RbPuSn2F8 in P2/m was studied in r2SCAN+rVV10, where its Pu magnetic moment equals 4.32 μB.
tetragonal TiMnFe₂ intermetallic in P4/mmm was studied in DFT-r2SCAN, where its Ti magnetic moment equals -1.00 μB, its Mn magnetic moment equals 3.30 μB and its Fe magnetic moment equals 2.48 μB.
Within r2SCAN+U, Ni2TeO6 in P42/mnm is found to have a Ni magnetic moment of 1.20 μB.
TiCo4Cu in F-43m was studied in DFT-r2SCAN, where its Ti magnetic moment equals -0.81 μB and its Co magnetic moment equals 1.77 μB.